First-principles data

DFT (r2SCAN) predicts that largely disordered Y3Hf deposited on amorphous HfO2, with 4.5 O/nm² at the interface (remark: a learned potential made the glass; this method failed its lab check) has a metal gate effective work function of 3.387 eV.

DFT (r2SCAN) predicts that crystalline Ta3NbC4 deposited on amorphous Al2O3, with 7 O/nm² at the interface (remark: a learned potential made the glass; this method failed its lab check) has a metal gate effective work function of 4.447 eV.

DFT (r2SCAN) gives crystalline Cu deposited on amorphous HfSiO4 (remark: a learned potential made the glass; this method failed its lab check) a metal gate effective work function of 4.870 eV.

DFT (r2SCAN) gives crystalline MoNbC2 on amorphous Al2O3 with 2 O/nm² between them (remark: a learned potential made the glass; this method failed its lab check) a metal gate effective work function of 5.551 eV.

DFT (r2SCAN) predicts that Hf3Sn on amorphous HfO2 (remark: a learned potential made the glass; this method failed a lab check: effective work function on HfO₂) has a metal gate effective work function of 3.533 eV.

DFT (r2SCAN) gives crystalline HfNbC2 deposited on amorphous ZrO2, with 2 O/nm² at the interface (remark: a learned potential made the glass; this method failed its lab check) a metal gate effective work function of 4.835 eV.

DFT (r2SCAN) gives Mo3Pt on amorphous HfSiO4 (remark: a learned potential made the glass; this method failed a lab check: effective work function on HfO₂) a metal gate effective work function of 4.373 eV.

DFT (r2SCAN) predicts that HfPd deposited on amorphous HfSiO4 (remark: a learned potential made the glass; this method failed a lab check: effective work function on HfO₂) has a metal gate effective work function of 3.936 eV.

DFT (r2SCAN) predicts that Os3Pt deposited on amorphous ZrO2 (remark: a learned potential made the glass; this method failed a lab check: effective work function on HfO₂) has a metal gate effective work function of 4.596 eV.

DFT (r2SCAN) predicts that crystalline Hf3MoN4 deposited on amorphous ZrO2 (remark: a learned potential made the glass; this method failed its lab check) has a metal gate effective work function of 3.509 eV.

DFT (r2SCAN) gives crystalline W3TaN4 on amorphous ZrO2 with 4.5 O/nm² between them (remark: a learned potential made the glass; this method failed its lab check) a metal gate effective work function of 4.677 eV.

DFT (r2SCAN) gives crystalline Mo3ZrC4 on amorphous Al2O3 with 7 O/nm² between them (remark: a learned potential made the glass; this method failed its lab check) a metal gate effective work function of 4.709 eV.

DFT (r2SCAN) predicts that TiW on amorphous ZrO2 (remark: a learned potential made the glass; this method failed a lab check: effective work function on HfO₂) has a metal gate effective work function of 3.718 eV.

DFT (r2SCAN) predicts that CdTa deposited on amorphous SiO2 (remark: a learned potential made the glass) has a metal gate effective work function of 3.672 eV, a work function Φ of the detached electrode of 3.827 eV and an unrelaxed work of adhesion of 0.303 J m-2.

DFT (r2SCAN) gives Pt3W deposited on amorphous HfO2 (remark: a learned potential made the glass; this method failed a lab check: effective work function on HfO₂) a metal gate effective work function of 4.610 eV.

DFT (r2SCAN) predicts that crystalline NbZrN2 on amorphous Al2O3 with 2 O/nm² between them (remark: a learned potential made the glass; this method failed its lab check) has a metal gate effective work function of 4.382 eV.